r²SCAN+rVV10 run on a free-standing (110) film of 8 cation layers cut from polar orthorhombic (Pca21) ZrO2, polar axis c, with 1 × (O replaced by 2 Cl) on each face per 37 Å² cell (remark: not checked against measurements) finished: effective coordination number in cation layer 1 (counted from the surface, mean of both faces) = 5.8, effective coordination number in cation layer 2 (counted from the surface, mean of both faces) = 6.2, effective coordination number in cation layer 3 (counted from the surface, mean of both faces) = 6.7, effective coordination number in cation layer 4 (counted from the surface, mean of both faces) = 6.7
r²SCAN+rVV10 run on slab model of the orthorhombic Pca21 HfO2 (010) surface (free-standing, 6 cation layers), polar axis along c, under +1.5% biaxial strain, clean surfaces (remark: not checked against measurements; it may have no barrier to the lower form; only metastable) finished: effective coordination number in cation layer 1 (counted from the surface, mean of both faces) = 5.3, effective coordination number in cation layer 2 (counted from the surface, mean of both faces) = 6.8, effective coordination number in cation layer 3 (counted from the surface, mean of both faces) = 6.8